## Ag4Cl6F (space group C2)
r²SCAN+rVV10 results
states at the Fermi level per eV per atom of its element (Ag 4d): 0.55
states at the Fermi level per eV per atom of its element (Cl 3p): 0.52
states at the Fermi level per eV per atom of its element (F 2p): 0.21